Simulation summary

PET-MAD-S 1.6 (machine-learned potential) run on scandium zinc antimonide Sc2ZnSb4 (space group P-4m2), under biaxial strain of +1.6% in the (001) plane, other dimensions fixed finished: energy relative to the unstrained cell = 6.463 meV/atom, mean in-plane stress, positive in tension = 2.582 GPa
HSEsol run on Ga2AgPSe2 (space group I-4m2), (001) biaxial strain, ε = +0.5% finished: calculated band gap = 1.2 eV
G0W0+BSE run on Al2PAs (space group R3m), (10-10) biaxial strain, ε = -1.6% finished: refractive index at 589 nm with excitons = 3.163
r²SCAN+rVV10 run on TiIrCoRu (space group F-43m) (remark: doubtful: it includes the strain energy of another functional's geometry) finished: formation energy = -0.2 eV/atom